Computed values

Sc$_8$C$_3$Se$_3$O [R$\bar{3}$m]
functional: GGA-PBEsol
electronic density of states near the Fermi level (within about 0.4 eV): 0.408 states/eV per atom

GaAl$_2$PSb$_2$(100) slab [Imm2], 4.2 Å film
functional: N12-SX
calculated E$_g$^dir: 2.434 eV